Computed values

- zinc- and titanium-codoped wurtzite AlN, with 16.7% and 16.7% of cation sites occupied, respectively, (0001) film at +1% biaxial strain, one quasi-random Al32Zn8Ti8N48 cell, single domain: r2SCAN meta-GGA (remark: the same calculation in r2SCAN+rVV10 missed its lab check) piezoelectric constant d33,f of a clamped film (along its normal) 6.72 pm/V
- amorphous Ta2O5 film surface with an areal OH density of 4.7/nm², reaction O-[C4H12NSi]* + HfCl4 → O-HfCl3* + [C4H12NSi]Cl at a full inhibitor layer of bis(dimethylamino)dimethylsilane (bound by SiMe2(NMe2)2 + H* → SiC4H12N* + C2H7N; 3.1 per nm²), less one molecule per cell,, 1.27 nm² cell: r²SCAN+rVV10 (remark: one patch of a glass that a learned potential made; the slab has a lower form) reacting Si-Cl distance at the transition state 2.57 Å, reacting Hf-O distance at the transition state 2.10 Å, reacting Si-O distance at the transition state 2.21 Å, reacting Hf-Cl distance at the transition state 2.46 Å
- a-InZnO (In:Zn = 1:3), Zn atom (bonded to 4 O; 2.92 Å from the defect) at an O vacancy (charge +2; the missing O was bonded to 3 In and 1 Zn; nearest metals In at 2.0 Å, In at 2.2 Å, In at 2.6 Å, Zn at 2.8 Å and Zn at 2.9 Å): r2SCAN meta-GGA (remark: not checked against measurements; a learned potential made the glass; includes a lasting rearrangement of the glass; without the cell's charged background, about 0.2 eV higher per unit of positive charge; with the core hole its sign may differ) initial-state Zn 1s binding-energy shift (relative to its element's mean in the defect-free film) 0.19 eV, initial-state Zn 1s binding-energy shift (relative to the same atom without the defect) 0.03 eV
- amorphous phase of In-Ga-Zn-O with 2:2:1 cation stoichiometry, O atom (bonded to 1 In, 1 Ga and 1 Zn; to 2 In, 1 Ga and 1 Zn without the defect; 2.92 Å from the defect) at interstitial H (charge -1; as a hydroxyl; nearest metals Zn at 2.3 Å, Ga at 2.4 Å, Ga at 2.4 Å, In at 2.8 Å and In at 2.9 Å): HSE06 on r²SCAN geometries (remark: such values missed their lab check; a learned potential made the glass; it may ionize in a larger cell; metals trap two of the electrons, and in HSE06 such forms are almost never as stable as charge +1) quadrupole coupling C_Q of ¹⁷O 5.23 MHz
- monoclinic zirconia, nearest-neighbor V_Zr–F_O pair, charge -3, on the O site with 3 Zr at 2.05 to 2.16 Å, atom: O with 3 Zr at 2.04 to 2.17 Å, 2.5 Å from the defect: r2SCAN meta-GGA Bader charge of O (ground state) -1.30 e, change in the Bader charge of O (from the perfect crystal) 0.06 e
- the reaction Si3H8* → SiH3SiHSiH3* + H* on Si-terminated MnP-type RhSi(011) (axes b < a < c): harmonic transition-state theory on optB88-vdW//rev-vdW-DF2 (remark: the same calculation in rev-vdW-DF2 missed its lab check on barriers; an adsorbate has partly split; it probably has a faster way to split) log10 of the backward rate constant in s⁻¹ (300 °C, per site at unit coverages) 0.2
- low-density a-InGaZnO4 (ρ = 4.75 g/cm³), Ga atom (bonded to 4 O; 3.88 Å from the defect) at an O vacancy holding one H (charge +1; as H on metal; the missing O was bonded to 2 In and 1 Ga; nearest metals Ga at 1.7 Å, In at 2.0 Å, In at 2.4 Å, Ga at 3.3 Å and Zn at 3.8 Å): r2SCAN meta-GGA (remark: such values missed their lab check; a learned potential made the glass) quadrupole coupling C_Q of ⁷¹Ga 22.1 MHz, field-gradient asymmetry η 0.80
- 4-layer stack of BN in Ab Bc Ca Ab stacking, sites lettered from the bottom, anions in capitals, in an applied vertical field D/ε0, positive upward, atoms held fixed, steps are vacuum above minus below, without the applied field's own drop: rev-vdW-DF2 (remark: not checked against measurements) electrostatic potential step at -2 V/nm -1256.0 mV, electrostatic potential step at -1 V/nm -420.3 mV, electrostatic potential step at -0.4 V/nm 81.1 mV, electrostatic potential step at 0 V/nm 415.7 mV, electrostatic potential step at 0.4 V/nm 750.4 mV, electrostatic potential step at 1 V/nm 1252.6 mV
- P–Sb pair (neutral atoms, isolated), lowest electronic state found, relative to the separate atoms: scalar-relativistic MP2 (remark: not checked against measurements) interaction energy (0.7 Å apart) 508.5 eV, interaction energy (0.8 Å apart) 308.2 eV, interaction energy (0.9 Å apart) 192.5 eV, interaction energy (1 Å apart) 124.6 eV, interaction energy (1.1 Å apart) 82.78 eV, interaction energy (1.2 Å apart) 55.40 eV
- an uncharged 180° domain wall in an NbOI2-type monolayer of NbOI2, started within a pair of chains, two walls per 2 cells: DFT (PBEsol) (remark: not checked against measurements; the wall may be at a saddle, and functionals differ widely) wall energy (negative if stripes are preferred) 0.05 meV/Å, peak polar displacement between the walls as a share of the uniform layer's 0.87
- first transition state in the aqueous cleavage of the Ge-O bond of Ge(OH)3-OSiH3 (a cluster model of SiGe's oxide) by HF, 3 further explicit waters, etchant at 1 mol/L, associative path; at this point: Ge-F forms and 2 H transfers: ωB97M-V/SMD//B3LYP-D4 Ge-O Wiberg bond order (bond to the leaving group) 0.71, intrinsic atomic orbital charge on the central Ge 1.77 e, intrinsic atomic orbital charge on the leaving O -0.99 e, Ge-F Wiberg bond order (forming bond) 0.14
- initially bare β-Si3N4(10-10) surface after substitution of 3 F for each of 3.0 N atoms per nm², reaction N(surface) + 3 HF(g) → 3 F(surface) + NH3(g), 1.32 nm² cell: RPBE//r²SCAN+rVV10 (remark: not checked against measurements; a rebuilt layer, which a real surface needn't reach) mean reaction energy (from zero up to this coverage) -5.51 eV, mean reaction energy (from 2.3 per nm² up to this coverage) -2.24 eV
- gaseous RuF(CO), name: carbonylfluororuthenium: ωB97M-V//ωB97X-D3(BJ) (remark: not checked against measurements; a ground state's spin is unsure) adiabatic ionization energy 8.57 eV
- amorphous phase of In-Ga-Zn-O with 10:1:1 cation stoichiometry, O atom (bonded to 2 In and 1 Ga; 3.33 Å from the defect) at an O vacancy holding one H (charge -1; as H on metal; the missing O was bonded to 3 In; nearest metals In at 2.1 Å, In at 2.1 Å, In at 3.1 Å, In at 3.6 Å and Ga at 3.7 Å): LAK on r²SCAN geometries (remark: such values missed their lab check; a learned potential made the glass; it may ionize in a larger cell; metals trap two of the electrons, and in HSE06 such forms are almost never as stable as charge +1; includes a lasting rearrangement of the glass) quadrupole coupling C_Q of ¹⁷O 4.91 MHz
- aluminum nitride (AlN) (space group P63mc), intrinsic I2 fault on the (0001) plane, under 2% tensile biaxial strain in the plane: PBEsol on r²SCAN geometries step in an electron's potential energy across the fault (going towards the cation face) -0.685 eV
- Si0.5Ge0.5(100)(2×1) with one Cl per dimer atom, etch step (*Ge)GeCl3 + Cl(g) → *Ge• + GeCl4(g) (Cl• breaking the last Ge-Ge back bond; once the site has reacted with 2 Cl2), at a site where one Ge atom starts bonded to Cl at 2.17, Cl at 2.17, Cl at 2.18, Ge at 2.57 Å, 1.22 nm² cell: rev-vdW-DF2//r²SCAN+rVV10 (remark: r2SCAN+rVV10 missed its lab check on barriers; a lower path may exist; includes the strain of a crowded layer; one random arrangement of the alloy; semilocal DFT tends to lower or remove radicals' barriers) activation barrier (from the adsorbed state) 0.24 eV, reverse barrier (from the adsorbed products) 3.28 eV, overall barrier (largest rise from any state to a later one, desorption included) 0.33 eV